We ran r2SCAN on orthorhombic Y3Zn3Ge2 [Cmcm, No. 63] and found that its average QTAIM atomic volume of Y is 17.1 Å^3, its average QTAIM atomic volume of Zn is 21.9 Å^3 and its average QTAIM atomic volume of Ge is 26.9 Å^3.
When tetragonal Rh2WIn [P4/mmm, No. 123] is calculated with r2SCAN, the average QTAIM atomic volume of Rh is 16.4 Å^3, the average QTAIM atomic volume of W is 13.9 Å^3 and the average QTAIM atomic volume of In is 15.3 Å^3.
When orthorhombic KSmF4 [Pnma, No. 62] is calculated with r2SCAN, the average QTAIM atomic volume of K is 18.1 Å^3, the average QTAIM atomic volume of Sm is 14.2 Å^3 and the average QTAIM atomic volume of F is 13.8 Å^3.
We ran r2SCAN on tetragonal MgCu5In2 [P4/mmm, No. 123] and found that its average QTAIM atomic volume of Mg is 5.6 Å^3, its average QTAIM atomic volume of Cu is 14.9 Å^3 and its average QTAIM atomic volume of In is 18.8 Å^3.
We ran r2SCAN on cubic MgPt6Sb [Fm-3m, No. 225] and found that its average QTAIM atomic volume of Mg is 5.1 Å^3, its average QTAIM atomic volume of Pt is 17.9 Å^3 and its average QTAIM atomic volume of Sb is 14.2 Å^3.
We ran r2SCAN on monoclinic Y6BiAs3S2 [C2/m, No. 12] and found that its average QTAIM atomic volume of Y is 15.9 Å^3, its average QTAIM atomic volume of Bi is 39.7 Å^3, its average QTAIM atomic volume of As is 33.6 Å^3 and its average QTAIM atomic volume of S is 30.3 Å^3.
We ran r2SCAN on RhCuGa6 [Cmmm] and found that its average QTAIM atomic volume of Rh is 18.4 Å^3, its average QTAIM atomic volume of Cu is 13.1 Å^3 and its average QTAIM atomic volume of Ga is 17.4 Å^3.
We ran r2SCAN+rVV10 on CaSnSeS [Pmm2] and found that its average QTAIM atomic volume of Ca is 13.9 Å^3, its average QTAIM atomic volume of Sn is 22.9 Å^3, its average QTAIM atomic volume of Se is 34.7 Å^3 and its average QTAIM atomic volume of S is 29.7 Å^3.
When Mg2NiPd9 [P4/mmm] is calculated with r2SCAN, the average QTAIM atomic volume of Mg is 5.3 Å^3, the average QTAIM atomic volume of Ni is 11.2 Å^3 and the average QTAIM atomic volume of Pd is 17.3 Å^3.
When rhombohedral Sr3SF3 [R-3, No. 148] is calculated with r2SCAN, the average QTAIM atomic volume of Sr is 19.7 Å^3, the average QTAIM atomic volume of S is 34.9 Å^3 and the average QTAIM atomic volume of F is 16.8 Å^3.
When C4H10CdN6OS2 [P2/c] is calculated with r2SCAN+rVV10, the average QTAIM atomic volume of Cd is 17.3 Å^3, the average QTAIM atomic volume of C is 9.6 Å^3, the average QTAIM atomic volume of O is 19.7 Å^3, the average QTAIM atomic volume of N is 18.5 Å^3, the average QTAIM atomic volume of H is 2.7 Å^3 and the average QTAIM atomic volume of S is 26.6 Å^3.
We ran r2SCAN on orthorhombic ZrCoAl4 [Pmma, No. 51] and found that its average QTAIM atomic volume of Zr is 16.7 Å^3, its average QTAIM atomic volume of Co is 29.9 Å^3 and its average QTAIM atomic volume of Al is 11.9 Å^3.
We ran r2SCAN+rVV10 on monoclinic C6H12CuN2O4 [P21/c, No. 14] and found that its average QTAIM atomic volume of N is 10.1 Å^3, its average QTAIM atomic volume of H is 5.4 Å^3, its average QTAIM atomic volume of Cu is 10.2 Å^3, its average QTAIM atomic volume of C is 7.0 Å^3 and its average QTAIM atomic volume of O is 15.6 Å^3.
When orthorhombic YAgBi2S5 [Cmc21, No. 36] is calculated with r2SCAN+rVV10, the average QTAIM atomic volume of Ag is 20.3 Å^3, the average QTAIM atomic volume of Y is 14.6 Å^3, the average QTAIM atomic volume of Bi is 24.3 Å^3 and the average QTAIM atomic volume of S is 27.3 Å^3.
We ran r2SCAN+U on orthorhombic Fe3O2F2 [Pmma, No. 51] and found that its average QTAIM atomic volume of Fe is 10.4 Å^3, its average QTAIM atomic volume of O is 13.5 Å^3 and its average QTAIM atomic volume of F is 12.8 Å^3.
When trigonal Hf3ZrSb2P2 [P3m1, No. 156] is calculated with r2SCAN, the average QTAIM atomic volume of Hf is 14.4 Å^3, the average QTAIM atomic volume of Zr is 14.7 Å^3, the average QTAIM atomic volume of Sb is 30.7 Å^3 and the average QTAIM atomic volume of P is 23.3 Å^3.
When monoclinic CaAuZn11 [C2/m, No. 12] is calculated with r2SCAN, the average QTAIM atomic volume of Ca is 13.8 Å^3, the average QTAIM atomic volume of Au is 22.1 Å^3 and the average QTAIM atomic volume of Zn is 15.3 Å^3.
When tetragonal CuAgGa [P4/nmm, No. 129] is calculated with r2SCAN, the average QTAIM atomic volume of Cu is 12.3 Å^3, the average QTAIM atomic volume of Ag is 17.6 Å^3 and the average QTAIM atomic volume of Ga is 14.2 Å^3.
When tetragonal Ca2Rh5AlB2 [P4/mbm, No. 127] is calculated with r2SCAN, the average QTAIM atomic volume of Ca is 11.1 Å^3, the average QTAIM atomic volume of Rh is 18.5 Å^3, the average QTAIM atomic volume of Al is 7.8 Å^3 and the average QTAIM atomic volume of B is 7.7 Å^3.
We ran r2SCAN on tetragonal Sr2Cu4Ga3Al [P-4m2, No. 115] and found that its average QTAIM atomic volume of Sr is 18.3 Å^3, its average QTAIM atomic volume of Cu is 19.5 Å^3, its average QTAIM atomic volume of Ga is 19.9 Å^3 and its average QTAIM atomic volume of Al is 13.7 Å^3.
We ran r2SCAN on triclinic MnGeO [P1, No. 1] and found that its average QTAIM atomic volume of Mn is 10.9 Å^3, its average QTAIM atomic volume of Ge is 20.9 Å^3 and its average QTAIM atomic volume of O is 12.6 Å^3.
When rhombohedral MnSiF6 [R-3, No. 148] is calculated with r2SCAN+U, the average QTAIM atomic volume of Mn is 10.0 Å^3, the average QTAIM atomic volume of Si is 2.3 Å^3 and the average QTAIM atomic volume of F is 13.8 Å^3.
We ran r2SCAN+rVV10 on C13H13BrN2O4 [P-1] and found that its average QTAIM atomic volume of C is 9.2 Å^3, its average QTAIM atomic volume of H is 5.4 Å^3, its average QTAIM atomic volume of O is 15.6 Å^3, its average QTAIM atomic volume of N is 10.2 Å^3 and its average QTAIM atomic volume of Br is 35.3 Å^3.
When triclinic HgGaCl4 [P-1, No. 2] is calculated with r2SCAN+rVV10, the average QTAIM atomic volume of Hg is 25.9 Å^3, the average QTAIM atomic volume of Ga is 10.7 Å^3 and the average QTAIM atomic volume of Cl is 30.5 Å^3.